## atomic Cl on Ni2Si(100) (δ phase, axes b < a < c, Ni-terminated) precovered with 5.7 CO per square nanometre, supercell area of 1.05 nm²
rev-vdW-DF2 results
shortest Cl-Si distance (adsorbate Cl, surface Si): 2.27 Å
shortest Cl-Ni distance (adsorbate Cl, surface Ni): 2.32 Å

## WCl5 adsorbed on the clean β-Si3N4(0001) surface, non-dissociative adsorption, θ = 0.67 nm⁻²
r2SCAN+rVV10 results
remark: partly dissociated, with a bond stretched by over 18%; the surface is metastable, as it has a lower form
shortest adsorbate–surface Cl–Si distance: 2.06 Å
shortest adsorbate–surface W–N distance: 1.90 Å
maximum adsorption-induced W–Cl bond length change: 0.609 Å